Relaxed structures from a DFT study of interstitial Pt in GaAs (F-43m)

They can include metastable forms, forms that only their symmetry keeps from distorting, and reference structures, such as a clean host or a free molecule. Many lattices were held, and may come from another functional. Learned potentials proposed many of the starting structures, and made any amorphous part.

A supercell with the defect (108 As, 108 Ga and 1 Pt atoms), relaxed in r2SCAN:
217
Lattice="0 0 -17.0037 17.0042 0 0 0 -17.0043 0" pbc="T T T"
Ga 5.668 -16.996 -16.995
Ga 2.833 -14.171 -16.998
Ga 8.505 -14.171 -17.001
Ga 5.67 -11.349 -16.993
Ga 11.337 -11.339 -17.001
Ga 17.002 -11.335 -17
Ga 2.836 -8.502 -17.002
Ga 8.515 -8.504 -16.993
Ga 14.162 -8.502 -16.995
Ga 11.336 -5.667 -16.998
Ga 16.992 -5.664 -16.99
Ga 2.83 -2.82 -16.989
Ga 8.501 -2.832 -17
As 1.414 -15.591 -15.591
As 7.087 -15.582 -15.582
As 12.753 -15.587 -15.587
As 4.252 -12.759 -15.582
As 9.919 -12.753 -15.585
As 15.585 -12.754 -15.587
As 1.418 -9.92 -15.587
As 7.09 -9.924 -15.588
As 12.748 -9.921 -15.582
As 4.251 -7.085 -15.585
As 9.925 -7.086 -15.582
As 15.579 -7.085 -15.581
As 7.086 -4.252 -15.587
As 1.413 -4.247 -15.583
As 12.756 -4.249 -15.591
As 4.251 -1.408 -15.58
As 9.92 -1.416 -15.587
As 15.586 -1.416 -15.587
Ga 2.833 -16.997 -14.17
Ga 5.671 -14.165 -14.163
Ga 11.337 -14.171 -14.17
Ga 17.002 -14.177 -14.177
Ga 2.835 -11.341 -14.173
Ga 8.504 -11.338 -14.166
Ga 14.169 -11.338 -14.17
Ga 5.673 -8.507 -14.177
Ga 11.331 -8.505 -14.163
Ga 17.002 -8.503 -14.172
Ga 2.831 -5.665 -14.171
Ga 8.507 -5.669 -14.173
Ga 14.163 -5.667 -14.17
Ga 5.669 -2.832 -14.172
Ga 11.343 -2.832 -14.176
Ga 17.001 -2.831 -14.168
Ga 8.504 0.001 -14.17
Ga 14.17 0 -14.17
As 4.252 -15.585 -12.757
As 9.919 -15.586 -12.753
As 15.585 -15.587 -12.754
As 1.418 -12.764 -12.763
As 12.751 -12.753 -12.753
As 4.257 -9.927 -12.763
As 15.587 -9.921 -12.755
As 1.413 -7.084 -12.756
As 7.093 -7.091 -12.764
As 12.75 -7.086 -12.757
As 9.929 -4.252 -12.762
As 4.249 -4.247 -12.756
As 15.579 -4.248 -12.756
As 1.414 -1.408 -12.758
As 7.087 -1.417 -12.755
As 12.753 -1.415 -12.754
As 7.085 -12.748 -12.747
As 9.913 -9.919 -12.747
Ga 17.002 -11.354 -11.353
Ga 2.843 -8.505 -11.361
Ga 5.672 -5.677 -11.361
Ga 8.519 -2.832 -11.352
Ga 5.67 -16.997 -11.345
Ga 17.002 -17.001 -11.335
Ga 2.835 -14.176 -11.341
Ga 8.504 -14.168 -11.337
Ga 14.168 -14.171 -11.338
Ga 5.672 -11.327 -11.326
Ga 11.333 -11.338 -11.337
Ga 8.492 -8.507 -11.326
Ga 14.162 -8.504 -11.346
Ga 11.34 -5.669 -11.34
Ga 16.99 -5.671 -11.344
Ga 2.836 -2.818 -11.346
Ga 14.167 -2.832 -11.335
Ga 11.336 0.002 -11.338
As 1.443 -9.955 -9.953
As 4.244 -7.077 -9.953
As 7.118 -4.276 -9.951
As 1.418 -15.588 -9.92
As 7.09 -15.589 -9.924
As 12.748 -15.582 -9.921
As 4.257 -12.766 -9.928
As 15.587 -12.756 -9.921
As 9.914 -12.748 -9.92
As 7.059 -9.893 -9.893
As 12.755 -9.924 -9.924
As 9.93 -7.091 -9.927
As 15.577 -7.092 -9.929
As 12.753 -4.253 -9.92
As 1.372 -4.204 -9.947
As 4.257 -1.408 -9.928
As 9.922 -1.417 -9.921
As 15.578 -1.407 -9.919
Ga 16.978 -8.587 -8.582
Ga 2.794 -5.626 -8.61
Ga 5.748 -2.811 -8.577
Ga 8.513 -16.997 -8.504
Ga 14.162 -16.996 -8.502
Ga 5.673 -14.179 -8.506
Ga 11.331 -14.165 -8.504
Ga 17.002 -14.174 -8.503
Ga 2.843 -11.367 -8.507
Ga 8.493 -11.328 -8.506
Ga 14.161 -11.348 -8.504
Ga 5.627 -8.463 -8.46
Ga 11.344 -8.508 -8.506
Ga 8.529 -5.677 -8.505
Ga 14.17 -5.67 -8.5
Ga 11.34 -2.832 -8.503
Ga 16.982 -2.812 -8.484
Ga 2.835 0 -8.5
As 4.251 -15.587 -7.085
As 9.924 -15.584 -7.085
As 15.579 -15.582 -7.085
As 1.413 -12.759 -7.084
As 7.094 -12.766 -7.091
As 12.749 -12.758 -7.085
As 4.245 -9.963 -7.079
As 9.93 -9.927 -7.091
As 15.576 -9.932 -7.09
As 1.248 -7.104 -7.143
As 7.121 -7.078 -7.078
As 12.752 -7.085 -7.085
As 9.923 -4.248 -7.084
As 15.563 -4.233 -7.08
As 4.276 -4.096 -7.13
As 1.402 -1.395 -7.079
As 7.097 -1.407 -7.09
As 12.747 -1.409 -7.085
Pt 3.515 -6.382 -6.341
Ga 11.337 -16.998 -5.666
Ga 16.991 -16.992 -5.663
Ga 2.831 -14.174 -5.664
Ga 8.508 -14.175 -5.668
Ga 14.164 -14.171 -5.666
Ga 5.674 -11.367 -5.676
Ga 11.34 -11.341 -5.668
Ga 16.99 -11.348 -5.671
Ga 8.529 -8.506 -5.676
Ga 14.169 -8.501 -5.669
Ga 11.339 -5.666 -5.665
Ga 16.965 -5.663 -5.668
Ga 2.83 -2.798 -5.666
Ga 8.514 -2.82 -5.67
Ga 14.156 -2.819 -5.663
Ga 5.667 0 -5.669
Ga 2.797 -8.62 -5.627
Ga 5.774 -5.632 -5.628
As 7.086 -15.588 -4.252
As 9.929 -12.763 -4.251
As 7.12 -9.955 -4.276
As 12.753 -9.92 -4.252
As 1.435 -4.27 -4.268
As 1.412 -15.584 -4.247
As 12.757 -15.59 -4.248
As 4.25 -12.758 -4.247
As 15.579 -12.757 -4.248
As 1.37 -9.943 -4.207
As 9.922 -7.084 -4.248
As 15.566 -7.079 -4.239
As 7.108 -4.205 -4.21
As 12.749 -4.246 -4.247
As 4.245 -1.397 -4.239
As 9.923 -1.409 -4.248
As 15.589 -1.419 -4.248
As 4.301 -7.119 -4.076
Ga 2.83 -16.993 -2.821
Ga 8.501 -17.001 -2.831
Ga 5.669 -14.174 -2.831
Ga 11.343 -14.177 -2.831
Ga 17.001 -14.169 -2.83
Ga 8.52 -11.354 -2.831
Ga 2.838 -11.346 -2.82
Ga 14.167 -11.335 -2.831
Ga 5.754 -8.588 -2.803
Ga 11.339 -8.503 -2.832
Ga 16.981 -8.48 -2.811
Ga 2.835 -5.665 -2.793
Ga 8.509 -5.671 -2.821
Ga 14.158 -5.664 -2.822
Ga 0.016 -2.85 -2.849
Ga 5.648 -2.812 -2.812
Ga 11.335 -2.831 -2.83
Ga 14.174 -0.004 -2.832
As 4.251 -15.582 -1.41
As 9.92 -15.587 -1.415
As 15.586 -15.588 -1.416
As 1.414 -12.756 -1.41
As 7.087 -12.756 -1.416
As 12.753 -12.754 -1.415
As 4.257 -9.932 -1.405
As 9.922 -9.922 -1.416
As 15.578 -9.918 -1.408
As 1.404 -7.079 -1.395
As 7.098 -7.091 -1.404
As 12.747 -7.085 -1.41
As 4.246 -4.234 -1.392
As 9.921 -4.248 -1.411
As 15.59 -4.249 -1.419
As 1.415 -1.42 -1.419
As 7.085 -1.408 -1.408
As 12.753 -1.416 -1.416
Ga 14.17 -14.171 0.001
Ga 5.667 -5.67 0.001
Ga 14.175 -2.833 -0.004
Ga -0.001 -0.005 -0.004
Ga 11.337 0 0.001
